Computed values

DD-r2SCAN gives the H_i-Sr_Hf associate in monoclinic hafnium dioxide [P21/c] (net spin 1 μB at charge -2 and 0 μB at charge -3) (remark: one charge is never the lowest (negative U); the pair isn't bound at some charges; one vibration describes it poorly; such barriers missed their lab check, and real ones can be far lower) a classical barrier for electron capture at charge state -2 (configuration-coordinate diagram) of 0.16 eV and a non-radiative electron-capture barrier by Marcus theory, starting from charge state -2 of 0.20 eV.